[r2SCAN] amorphous In-Ga oxide (In:Ga = 2:1), O atom (bonded to 2 In and 1 Ga; 3.03 Å from the defect) at interstitial H (charge +1; as a hydroxyl; nearest metals Ga at 2.4 Å, In at 2.6 Å, Ga at 2.8 Å, Ga at 2.9 Å and In at 3.0 Å) (remark: not checked against measurements; a learned potential made the glass; without the cell's charged background, about 0.2 eV higher per unit of positive charge; with the core hole its sign may differ): ΔEB(O 1s, initial state) with respect to the pristine-film O average = 0.25 eV, initial-state chemical shift of the O 1s XPS binding energy from the same atom's defect-free value = 0.05 eV